Simulation summary

amorphous In-Ga-O with In:Ga = 2:1, O atom (bonded to 2 In and 1 Ga at 1.85 to 2.18 Å), quenched sample no. 5, free of defects by r²SCAN with semicore states (remark: such values missed their lab check; a learned potential made the glass) → C_Q (e²qQ/h) of ¹⁷O 4.71 MHz
amorphous In-Ga-Zn-O (In:Ga:Zn = 1:2:1), O atom (bonded to 2 In and 1 Ga; 2.64 Å from the defect) at an O vacancy holding one H (charge +1; as H on metal; the missing O was bonded to 1 In and 2 Ga; nearest metals Ga at 1.8 Å, In at 2.3 Å, Zn at 2.8 Å, Zn at 2.8 Å and Zn at 3.1 Å) by LAK on r²SCAN geometries (remark: such values missed their lab check; a learned potential made the glass) → C_Q (e²qQ/h) of ¹⁷O 5.81 MHz